First-principles data

formula, case, method, remark, result
β-Si3N4(0001) with Si-H and NH surface densities of 6.0 and 6.0 nm⁻², "reaction Si-H* + BuSH → Si-SBu* + H2 (BuSH = butanethiol), 1.50 nm² cell", optB88-vdW//r2SCAN+rVV10, r2SCAN+rVV10 missed its lab check on barriers, transition-state energy relative to the adsorbed state 2.09 eV; ΔETS (vs. separated reactants) 1.41 eV
Si(001)-2x1:Cl, "reaction SiH4(g) + Cl* → SiH3* + HCl(g) (exchange with a surface group; the two bonds swap partners) at a surface Si atom, 2.36 nm² cell", HSE06-D3(BJ)//r2SCAN+rVV10, not checked against measurements; other bonds change too, forward reaction barrier from the adsorbed state 1.86 eV; relative energy of the transition state (zero = separated reactants) 1.70 eV; reverse activation energy from the adsorbed products 1.13 eV
otherwise H-covered 4H-SiC(000-1) with bilayer steps, "reaction H(g) + CH3* → CH2* + H2(g) (abstraction by a radical) at a surface Si atom at a step's edge, a neighbouring Si bears H, 2.62 nm² cell", HSE06-D3(BJ)//r2SCAN+rVV10, r2SCAN+rVV10 missed its lab check on barriers; a barrierless path may exist, forward reaction barrier from the adsorbed state 0.28 eV; relative energy of the transition state (zero = separated reactants) 0.25 eV; reverse activation energy from the adsorbed products 0.42 eV; overall energy barrier including desorption (largest rise from any state to a later one) 0.28 eV
amorphous HfO2 with 6.7 OH per nm², "reaction TiCl4 → TiCl3* + Cl*, 1.19 nm² cell", HSE06-D3(BJ)//r2SCAN+rVV10, "r2SCAN+rVV10 missed its lab check on barriers; a lower path may exist; a proton moves first, over the path's highest saddle; includes a surface proton's move; one patch of a glass that a learned potential made; other bonds change too; the adsorbed molecule has a nearly broken bond", transition-state energy relative to the adsorbed state 0.57 eV
"methyl-terminated amorphous SiO2 with residual OH (2.8 Si-CH3 and 1.4 OH per nm²), a model of SiOCH", "reaction O-H* + Si2H6 → O-SiH3* + SiH4, 1.45 nm² cell", r2SCAN+rVV10, this method missed its lab check on barriers; one patch of a glass that a learned potential made; the slab may have a lower form, transition-state energy relative to the adsorbed state 1.80 eV; ΔETS (vs. separated reactants) 1.40 eV
"hydrogen-passivated (2×1) reconstruction of the germanium (001) surface, outside the reaction site", "reaction SiH3* + H* → SiH2* + H2(g) (elimination from an adsorbed fragment; the group's H leaves with the other site's H) at the two atoms of one dimer (Ge-SiH3 and Ge-H), 2.56 nm² cell", rev-vdW-DF2//r2SCAN+rVV10, not checked against measurements; a spin crossing wasn't calculated, activation energy 2.07 eV; overall energy barrier including desorption (largest rise from any state to a later one) 2.17 eV
"hydrogen-passivated (2×1) reconstruction of the silicon (001) surface, outside the reaction site", "reaction SbH3(g) → SbH2* + H* (dissociative adsorption; SbH2 goes to the Ge atom and H to the Si atom) at the two atoms of one dimer (bare Si and bare Ge), 2.36 nm² cell", rev-vdW-DF2//r2SCAN+rVV10, r2SCAN+rVV10 missed its lab check on barriers, forward reaction barrier from the adsorbed state 0.28 eV; relative energy of the transition state (zero = separated reactants) -0.45 eV; activation energy of the reverse reaction 1.81 eV
Zn2SiO4 with an amorphous structure, "reaction Si-O + H2O → Si-OH + H-O of one molecule with one Si-O bond, at one 1.62 Å bond picked as typical, with the attacked Si bonded to 4 O, and the leaving O to 1 Si and 2 Zn at angles of 120° and 141° to the bond", rev-vdW-DF2 on r2SCAN+rVV10 geometries, "barely checked against measurements; a learned potential made the glass; other bonds change too; probably about 0.2 eV too low, to judge by coupled cluster on molecules; the search is unsure in glasses with a metal; the highest of 2 saddles; includes the molecule's move from another atom, where it may react more easily; the attacked bond doesn't fully break", barrier to reaction from the molecule's energetically most favourable state beside the bond 0.49 eV